KSr₂Ca₃ [P4/mmm] by PET-MAD-S 1.6 (machine-learned potential) => mean atomic volume 51.0 Å³ per atom
ZnCd₃SSe₂Te [Cm] by DFT (PBEsol) => mean atomic volume 27.0 Å³ per atom
Po3TeSe8 [P2/m] by rVV10 => mean atomic volume 29.9 Å³ per atom
ordered Sn₀.₂₅Si₀.₂₅Ge₀.₅ [C2/m] by DFT-LDA => mean atomic volume 23.7 Å³ per atom